First-principles data

Formula & Space group & System & Functional & Remark & Result \\
\hline
AgIr(SO4)2 & C2/m & - & r²SCAN & has imaginary modes & highest polar LO phonon frequency 1279 cm^-1 \\
TlScTe2 (thallium scandium telluride) & R-3m, no. 166 & - & r²SCAN+rVV10 & may be too low, without LO-TO splitting & largest phonon frequency in the Brillouin zone 251 cm^-1 \\
Mg3NSb & Pm-3m, no. 221 & T = 300 K & r²SCAN & - & median free path ℓ of the phonons that carry heat 22 nm; median vg of heat-carrying phonons 3.2 km s⁻¹; κ-weighted median phonon relaxation time 7.3 ps \\
Ca(OH)Cl & P63mc & - & r²SCAN & - & optical permittivity ε_opt 2.77; ionic dielectric constant ε_ion 3.94; refractive index n 1.66; birefringence δ 0.019; reflectivity below the band gap 0.062; electronic polarisability 5.62 Å³ per formula unit \\
Cu2ZnZrS4 (copper zinc zirconium sulfide) & I-42m, no. 121 & - & r²SCAN & - & Raman shift of the strongest line 362 cm^-1; percent area of the most intense Raman band 42; Raman efficiency (strongest line) 3300 ×10⁻⁹ per cm per sr; total Raman efficiency S_tot 7700 ×10⁻⁹ per cm per sr; isotropic average of the electronic dielectric tensor 8.14 \\
Ca2MoO5 (calcium molybdenum oxide) & C2, no. 5 & - & r²SCAN & - & spontaneous electric polarisation (Ps) 38.4 μC cm⁻²; switching energy barrier ΔE (upper limit) 55.3 meV atom⁻¹; upper bound on the polar well depth 55.3 meV atom⁻¹; upper limit of the intrinsic coercive field 26.1 MV/cm; energy of the nonpolar reference structure relative to the polar phase 55.3 meV atom⁻¹ \\
Li2O2 (lithium oxide) & Pnma, no. 62 & - & r²SCAN & - & highest polar LO phonon frequency 873 cm^-1 \\
AsBa2MgSb & Cmc21, no. 36 & free carriers (electrons) & HSE06+SOC & - & S at carrier concentration 1e+18 cm⁻³ and T = 600 K -485 uV/K; S at carrier concentration 1e+19 cm⁻³ and T = 600 K -290 uV/K; S at carrier concentration 1e+20 cm⁻³ and T = 600 K -123 uV/K; S at carrier concentration 1e+21 cm⁻³ and T = 600 K -58 uV/K \\